We ran HSE06 on the (110) surface of BeGeSb₂ (I4̄2d) (6.2 Å thick film) (remark: doubtful: it includes the strain energy of another functional's geometry) and found that its specific surface energy is 0.84 J/m². When a neutral Ga vacancy (site 4 of 5) in Ga₅In₂P₄As₃ (Cm) (28-atom cell, chemical potentials of the pure elements) is calculated with PET-OMAD-S+D3(BJ) (machine-learned potential), the formation energy is 3.86 eV. When GaCd₄P₇ (P1) (dopants far apart) is calculated with HISS (remark: doubtful: it includes the strain energy of another functional's geometry), the pair interaction energy E_int (negative values indicate attraction) is -0.303 eV. We ran LDA on the (010) surface of KRbN₄ (C2/m) (6.7 Å thick film) and found that its electron work function is 1.68 eV. We ran PBEsol on a neutral Mg interstitial in Mg7TiH16 (Fm-3m) (24-atom cell, from the pure elements) and found that its formation energy is 2.66 eV. When the (010) surface of Li₂KAs (Pmmn) (9.9 Å thick film) is calculated with HSE06, the computed bandgap is 1.47 eV. When AlIrMnNb (F4̄3m) is calculated with r2SCAN (remark: doubtful: the average over energy may be far from the value at the Fermi level itself, and can even change the other way), the average DOS within approximately ±0.4 eV of the Fermi level is 0.159 states/eV per atom. When Pd substituting for Mo in Mo2Ga2C (P63/mmc) (1 in 16) is calculated with r2SCAN, the average DOS within approximately ±0.4 eV of the Fermi level is 0.357 states/eV per atom. We ran PBEsol on NiHfSi₂ (P4/nmm) (remark: without LO-TO splitting) and found that its top zone-centre optical mode is 388 1/cm. We ran PBEsol on a neutral Si vacancy (site 1 of 2) in MoW₃Si₂C₆ (P3m1) (48-atom cell, chemical potentials of the pure elements) and found that its formation energy is 4.61 eV. We ran r2SCAN on the (001) surface of vanadium tetraphosphide (C2/c) (8.1 Å thick film) and found that its average DOS within approximately ±0.2 eV of the Fermi level is 0.532 states/eV per atom. We ran HSE06 on Zr substituting for V (site 3 of 5) in V9Mo2 (C2/m) (5.56% Zr) and found that its average DOS within approximately ±0.4 eV of the Fermi level is 0.899 states/eV per atom. We ran rVV10 on Al₂Se₅ (C2/m) and found that its average volume per atom is 25.7 Å³/atom. When a Mn substitutional on Cu in CuSrF₄ (I4/mcm) (site fraction 1/4) is calculated with DD-RSH-CAM (remark: doubtful), the computed widest gap in the density of states around E_F is 9.000 eV. We ran TM on Sn₁₅LiSe₁₆ (Im3̄m) and found that its computed ε(lowest unoccupied) − ε(highest occupied) is 0.000 eV. We ran PBEsol on a neutral native As interstitial in Y₅LaAs₆ (C2/m) (36-site supercell) and found that its average DOS within approximately ±0.4 eV of the Fermi level is 0.186 states/eV per atom.